HfTi4Te10 in P-3m1 by rev-vdW-DF2 => heat of formation -0.7 eV atom⁻¹
GaCu2La in P63/mmc by SevenNet-0 (machine-learned potential) (remark: doubtful: it relaxed to a cell whose proportions differ from the given one's by over 8%) => heat of formation -0.4 eV atom⁻¹
Na3AsS4 in Pmn21 by HSE06 => heat of formation -0.8 eV atom⁻¹
V2Re2C3 in C2/m by RPA@r2SCAN => heat of formation -0.1 eV atom⁻¹
Pd3PtFe4 in C2/m by r2SCAN (remark: doubtful: it includes the strain energy of another functional's geometry) => heat of formation -0.2 eV atom⁻¹
Zr2Co3NiSi4 in P-4m2 by PBEsol => heat of formation -0.9 eV atom⁻¹
Co6Hf2B in Fm-3m by PET-OMat-S (machine-learned potential) => heat of formation -0.4 eV atom⁻¹
Zn3NiY2 in Pmm2 by PBEsol => heat of formation -0.4 eV atom⁻¹
Pd4CuNiIn6 in I4/mmm by AM05 (remark: doubtful: it includes the strain energy of another functional's geometry) => heat of formation -0.4 eV atom⁻¹
K2ZrF4Br2 in I4/mmm by HSE06 => heat of formation -3.0 eV atom⁻¹
MnCr4Ir4 in Imm2 by MACE-MPA-0 (machine-learned potential) (remark: not the ground state) => heat of formation -0.1 eV atom⁻¹
Ni5TlAs in P4/mmm by PET-OMat-S (machine-learned potential) => heat of formation 0.0 eV atom⁻¹
Hf2La2O7 in P21 by SevenNet-0 (machine-learned potential) => heat of formation -3.6 eV atom⁻¹
Zn3HgSeTe3 in Amm2 by LDA (remark: doubtful: it includes the strain energy of another functional's geometry) => heat of formation -0.3 eV atom⁻¹
Ga4B3P7 in R3 by MACE-MPA-0 (machine-learned potential) => heat of formation -0.2 eV atom⁻¹
CrMg3O6 in R3 by r2SCAN => heat of formation -2.4 eV atom⁻¹